Computed values

According to optB86b-vdW, Sb substituting for Se (site 1 of 6) in HfZrSnSe6 (P3m1) (1 in 24) (remark: doubtful: it includes the strain energy of another functional's geometry) has a substitution energy E_sub of 1.4 eV. According to AM05, Li replacing Na (site 2 of 2) in Na2AlInSi4O12 (C2) (1 in every 4 substituted) (remark: doubtful: it includes the strain energy of another functional's geometry) has a substitution energy E_sub of 0.0 eV.